Computed values

- C7H12AgN5S3 in P-1: r2SCAN+rVV10 shifted to the HSE06 gap onset of direct absorption at 1 per μm 4.70 eV, theoretical onset above band gap 0.13 eV, onset of direct absorption at 10 per μm 4.96 eV, direct absorption at 589 nm 0.00 per μm, efficiency of an ideal solar cell 0.5 μm thick by direct absorption 0.0 %
- SnInScBr6 in P312: r2SCAN+rVV10 energy above hull 44 meV/atom, cohesive energy 3.41 eV/atom, density 4.07 g/cm³, formation energy with spin-orbit coupling -1.264 eV/atom
- GaAs in P4_2/mnm: r2SCAN+rVV10 distance to the next valence band 0.00 eV
- Sn3RuCo2Sc3 in P-62m: r²SCAN electrons per atom (filled shells, Sc 3d) 1.9, band centre from the Fermi level (filled shells, Sc 3d) -1.78 eV, electrons per atom (filled shells, Co 3d) 7.9, band centre from the Fermi level (filled shells, Co 3d) -1.59 eV, electrons per atom (filled shells, Ru 4d) 7.6, band centre from the Fermi level (filled shells, Ru 4d) -2.17 eV